Computed values

Q: What does transition-state theory on HSE06-D3(BJ)//r2SCAN+rVV10 give for the reaction [C4H10O2Si]H* + MoCl5 → [C4H10O2Si]MoCl4* + HCl at a full inhibitor layer of butyltrihydroxysilane (bound by Si(nBu)(OH)3 + H* → SiC4H11O2* + H2O; 2.8 per nm²) on amorphous SiO2 surface with an OH density of 4.1 nm⁻² (1.45 nm² surface unit cell, gas-phase pressure of 10 Pa) (remark: not checked against measurements; an unconfirmed saddle; one patch of a glass that a learned potential made; the slab has a lower form; with estimated vibrations)?
A: The Arrhenius parameter E_a for the rate constant from the adsorbed state at 400 °C is 1.07 eV, the base-10 logarithm of the unimolecular rate constant from the adsorbed state in s⁻¹ at 400 °C is 5.2, the decadic logarithm of the reverse reaction rate constant, k in s⁻¹, at 400 °C is 7.3 and the log10 of the reaction probability at 400 °C is -3.8.